We ran r²SCAN on Al1 N1 (P63mc) (WZ, uniaxial strain ⊥ (0001), laterally clamped) (remark: not checked against measurements) and found that its uniaxial-strain ideal strength σ_ideal at the first Cauchy stress maximum is 41.2 GPa, its engineering tensile strain at peak stress is 15 % and its ideal strength normalized by the longitudinal modulus is 0.107.

When Si2 Ti1 (Fddd) (C54-type cell with c > a > b, one-dimensional strain along the normal to (001), lateral dimensions kept constant) is calculated with PBEsol (remark: not checked against measurements; in r2SCAN an instability sets in before the peak), the uniaxial-strain ideal strength σ_ideal at the first Cauchy stress maximum is 32.2 GPa and the engineering tensile strain at peak stress is 24 %.

We ran PBEsol on NiSi (Pnma) (MnP-type structure, axes b < a < c, in uniaxial strain normal to (100), lateral lattice held) (remark: not checked against measurements; not well converged with the k-mesh, so an early peak may not be real) and found that its uniaxial-strain ideal strength σ_ideal at the first Cauchy stress maximum is 30.2 GPa and its engineering tensile strain at peak stress is 24 %.

We ran RPBE on GaAs (F-43m) (in uniaxial strain normal to (100), lateral lattice held) (remark: not checked against measurements) and found that its uniaxial-strain ideal strength σ_ideal at the first Cauchy stress maximum is 15.2 GPa and its engineering tensile strain at peak stress is 33 %.

When Ge (Fd-3m) (strained along the (110) plane normal, no lateral cell relaxation) is calculated with PBEsol (remark: not checked against measurements), the uniaxial-strain ideal strength σ_ideal at the first Cauchy stress maximum is 14.8 GPa and the engineering tensile strain at peak stress is 27 %.

When TiN (Fm-3m) (in uniaxial strain normal to (100), lateral lattice held) is calculated with RPBE (remark: not checked against measurements; in r2SCAN an instability sets in before the peak), the uniaxial-strain ideal strength σ_ideal at the first Cauchy stress maximum is 31.6 GPa and the engineering tensile strain at peak stress is 15 %.

When Al1 Ru1 (Pm-3m) (strained along the (100) plane normal, no lateral cell relaxation) is calculated with r²SCAN (remark: not checked against measurements; the functionals may not fail in the same way; run without spin, though a magnetic state lies lower at the highest stress; in r2SCAN an instability sets in before the peak), the uniaxial-strain ideal strength σ_ideal at the first Cauchy stress maximum is 38.1 GPa, the engineering tensile strain at peak stress is 24 % and the ideal strength normalized by the longitudinal modulus is 0.110.

We ran RPBE on Co1 Si2 (Fm-3m) (fluorite-type structure, in uniaxial strain normal to (110), lateral lattice held) (remark: not checked against measurements; in r2SCAN an instability sets in before the peak) and found that its uniaxial-strain ideal strength σ_ideal at the first Cauchy stress maximum is 27.8 GPa and its engineering tensile strain at peak stress is 24 %.

When Ga2 O3 (C2/m) (β-Ga2O3 structure, b < c < a, β = 104°, uniaxial strain perpendicular to (001), in-plane lattice parameters fixed) is calculated with HSE06 on r2SCAN geometries (remark: not checked against measurements; in r2SCAN an instability sets in before the peak), the estimated ideal uniaxial strength with fixed lateral dimensions (stress at the r2SCAN peak strain) is 27.8 GPa.

When O2 Si1 (P3121) (α-quartz structure, uniaxial strain perpendicular to the (0001) plane, in-plane lattice parameters fixed) is calculated with PBEsol (remark: not checked against measurements; another distortion may set in much earlier), the uniaxial-strain ideal strength σ_ideal at the first Cauchy stress maximum is 56.9 GPa and the engineering tensile strain at peak stress is 40.4 %.

When Ga1 N1 (P63mc) (WZ, uniaxial strain ⊥ (10-10), laterally clamped) is calculated with HSE06 on r2SCAN geometries (remark: not checked against measurements), the estimated ideal uniaxial strength with fixed lateral dimensions (stress at the r2SCAN peak strain) is 37.8 GPa.

We ran HSE06 on r2SCAN geometries on Li1 O3 Ta1 (R3c) (LiNbO3 structure, strained along the (0001) normal, in-plane lattice vectors fixed) (remark: not checked against measurements; in r2SCAN an instability sets in before the peak) and found that its estimated ideal uniaxial strength with fixed lateral dimensions (stress at the r2SCAN peak strain) is 29.6 GPa.

We ran r²SCAN on C (Fd-3m) (strained along the (110) plane normal, no lateral cell relaxation) (remark: not checked against measurements; in r2SCAN an instability sets in before the peak) and found that its uniaxial-strain ideal strength σ_ideal at the first Cauchy stress maximum is 118.7 GPa, its engineering tensile strain at peak stress is 24 % and its ideal strength normalized by the longitudinal modulus is 0.098.

We ran HSE06 on r2SCAN geometries on Si (Fd-3m) (strained along the (111) plane normal, no lateral cell relaxation) (remark: not checked against measurements) and found that its estimated ideal uniaxial strength with fixed lateral dimensions (stress at the r2SCAN peak strain) is 22.6 GPa.

When InP (F-43m) (in uniaxial strain normal to (110), lateral lattice held) is calculated with HSE06 on r2SCAN geometries (remark: not checked against measurements), the estimated ideal uniaxial strength with fixed lateral dimensions (stress at the r2SCAN peak strain) is 13.9 GPa.

When NiAl (Pm-3m) (in uniaxial strain normal to (100), lateral lattice held) is calculated with RPBE (remark: not checked against measurements; in r2SCAN an instability sets in before the peak), the uniaxial-strain ideal strength σ_ideal at the first Cauchy stress maximum is 28.9 GPa and the engineering tensile strain at peak stress is 54 %.

We ran r²SCAN on LiNbO3 (R3c) (LiNbO3-type structure, in uniaxial strain normal to (0001), lateral lattice held) (remark: not checked against measurements; in r2SCAN an instability sets in before the peak) and found that its uniaxial-strain ideal strength σ_ideal at the first Cauchy stress maximum is 24.5 GPa, its engineering tensile strain at peak stress is 16.5 % and its ideal strength normalized by the longitudinal modulus is 0.101.

We ran PBEsol on Ir (Fm-3m) (strained along the (100) plane normal, no lateral cell relaxation) (remark: not checked against measurements; in r2SCAN an instability sets in before the peak) and found that its uniaxial-strain ideal strength σ_ideal at the first Cauchy stress maximum is 60.7 GPa and its engineering tensile strain at peak stress is 24 %.

When HfO2 (P21/c) (baddeleyite structure, axes a < b < c, β = 100°, in uniaxial strain normal to (001), lateral lattice held) is calculated with PBEsol (remark: not checked against measurements), the uniaxial-strain ideal strength σ_ideal at the first Cauchy stress maximum is 19.3 GPa and the engineering tensile strain at peak stress is 8.2 %.

We ran PBEsol on Al2 O3 (R-3c) (corundum prototype, 1D strain along the normal to (0001), transverse lattice vectors frozen) (remark: not checked against measurements; in r2SCAN an instability sets in before the peak) and found that its uniaxial-strain ideal strength σ_ideal at the first Cauchy stress maximum is 59.8 GPa and its engineering tensile strain at peak stress is 19.3 %.

We ran RPBE on N1 Ta1 (P-6m2) (WC structure, strained along the (0001) normal, in-plane lattice vectors fixed) (remark: not checked against measurements; in r2SCAN an instability sets in before the peak) and found that its uniaxial-strain ideal strength σ_ideal at the first Cauchy stress maximum is 101.5 GPa and its engineering tensile strain at peak stress is 33 %.

We ran PBEsol on Rh (Fm-3m) (strained along the (111) plane normal, no lateral cell relaxation) (remark: not checked against measurements; in r2SCAN an instability sets in before the peak) and found that its uniaxial-strain ideal strength σ_ideal at the first Cauchy stress maximum is 44.6 GPa and its engineering tensile strain at peak stress is 21 %.